Crystal  Space group  System  lab value  Theory  Remark  Electron affinity (EA) [eV]
(11-20)-oriented MgSiN2 surface  R-3m, #166  film 7.1 angstroms in thickness  -  r²SCAN  -  2.51
(010)-oriented Bi3SbSe2Te4 surface  Cm, #8  film 6.4 angstroms in thickness  -  GGA-PBE  -  4.12
(100)-oriented In5P3Sb2 surface  I-4m2, #119  film 8.7 angstroms in thickness  -  r2SCANh  -  3.72
(100)-oriented Zn3O2S surface  Imm2, #44  film 7.0 angstroms in thickness  -  GGA-PBE  -  4.28
InGaSe2  R3m, #160  atomically thin sheet, 2-layer  -  optB88-vdW  doubtful  4.83
Sb2S3  Pnma, #62  atomically thin sheet, 2-layer  -  PBE+D3(BJ)  -  4.14
(11-20)-oriented InGaBAs3 surface  P3m1, #156  film 3.9 angstroms in thickness  -  r²SCAN  -  3.75
Ge2N2O  Cmc21  (010) surface, 5.8 Å film  -  HSE06@PBE  -  4.49
CaGaGeH  P3m1  (11-20) surface, 4.2 Å film  -  LAK  -  3.40
ScCuS2  P3m1  (11-20) surface, 7.4 Å film  -  GGA-PBEsol  -  3.64
Mo2SSe3  P2/m  sheet, 2 layers  -  HSE06@PBE  -  3.49
BiSbSe3  Cm, #8  atomically thin sheet, 1-layer  -  PBE+D3  doubtful  4.91
Zn2Ti3O8  R-3m  (0001) surface, 9.4 Å film  -  GGA-PBEsol  -  4.31
(11-20)-oriented MgZnO2 surface  P3m1, #156  film 6.5 angstroms in thickness  -  revPBE  -  3.36
α-SnS  -  atomically thin sheet, 1-layer  SnS (Pnma): electron affinity = 3.65 eV (single crystal, 300 K, XPS and IPES)  vdW-DF-cx  -  3.09
Al3PAs2  P3m1  (11-20) surface, 4.0 Å film  -  GGA-PBE  -  3.71
(001)-oriented pyrite PtP2 surface  -  film 5.7 angstroms in thickness  -  SCAN  -  4.98
NaBiCl4  -  atomically thin sheet  -  GGA-PBEsol  -  4.73
Ga2TeSe  R3m, #160  atomically thin sheet, 1-layer  -  HSE06@PBE  doubtful  3.50
GaTeCl  Pnnm, #58  atomically thin sheet, 2-layer  -  HSE06@PBE  -  3.92
SnSiO4  Cmmm  (010) surface, 6.4 Å film  -  GGA-PBEsol  -  5.94
CrSBr  Pmmn, #59  atomically thin sheet, 2-layer  -  LDA  -  5.64
(11-20)-oriented Ga3AlN4 surface  P3m1, #156  film 6.4 angstroms in thickness  -  HSE06@PBE  -  3.59
(010)-oriented Mg2SnS3 surface  Immm, #71  film 13.7 angstroms in thickness  -  GGA-PBEsol  -  3.31
(11-20)-oriented CuPt-ordered InAlP2 surface  R3m, #160  film 4.0 angstroms in thickness  -  PBEsol+D3(BJ)  -  3.71
(11-20)-oriented In4AlN2Sb3 surface  R3m, #160  film 4.1 angstroms in thickness  -  r2SCAN+D3(BJ)-ATM  -  3.86
(010)-oriented NaCuO2 surface  C2/m, #12  film 8.3 angstroms in thickness  -  WC  -  3.53
(10-11)-oriented BaCd2P2 surface  P-3m1, #164  film 6.9 angstroms in thickness  -  LAK  -  2.11
(10-10)-oriented wurtzite GaP surface  P6_3mc, #186  film 13.4 angstroms in thickness  GaP (F-43m): electron affinity = 3.75 eV  HSE06@PBE  -  3.60
Bi2OS2  P4/nmm, #129  atomically thin sheet, 1-layer  -  LDA  -  4.40
beta-TaNO  P21/c  (001) surface, 7.7 Å film  -  GGA-PBE  -  4.93
Cd3HgCl5Br3  Cm, #8  atomically thin sheet, 1-layer  -  LDA  -  5.04